Simulation summary

[r²SCAN with half a core hole] glassy InGaZnO4, O atom (neighbours Ga at 1.90 Å (which has 4 O), In at 2.18 Å (5 O), In at 2.23 Å (6 O), In at 2.56 Å (6 O)), defect-free quenched configuration #5, spectral broadening 1 eV, measured ZnO peak used as the energy calibration standard (remark: such values missed their lab check; a learned potential made the glass): O K-edge absorption onset at a cross section of 0.25 Mb = 531.87 eV, O K-edge XAS centroid (528–548 eV) = 538.38 eV, O K-edge NEXAFS peak position (1st of 2) = 533.3 eV, energy position of oxygen K-edge XANES peak 2 of 2 = 538.7 eV